Computed values

Formula; Symmetry; Case; Theory; Remark; Result
InVO4; Cmcm; +1.5% shear strain between [010] and [001]; r²SCAN; -; lowest q = 0 optical phonon frequency ν_opt (minus sign if imaginary) 107.5 cm⁻¹
SrNiMnZn; R3m; -; HSE06; -; "density of states within about 0.2 eV of the Fermi energy 0.492 states/eV per atom; spin polarization around the Fermi energy -20.03 %; largest single-site spin moment (m_max) 4.370 μB"
trigonal Ga6As5N; P31m; -; r2SCAN+rVV10; -; ΔH_mix relative to GaN (P63mc) and GaAs (P63mc) 88.57 meV per atom
cubic MgAl2Se4; Fd-3m; -; SCAN; -; hole effective mass (harmonic mean over directions) 0.639 m_e
rhombohedral PbLa2SnO6; R3; -; HSEsol+SOC; -; calculated band gap 3.57 eV
monoclinic MgSiO3; P2_1/m; -; LDA; doubtful; hole effective mass (harmonic mean over directions) 5.177 m_e
triclinic AcAg2BSeS3; P1; -; vdW-DF2; -; E_f -0.93 eV/atom
MgAl8; I4/mmm; -; PET-OMat-S (machine-learned potential); -; incompressibility 70 GPa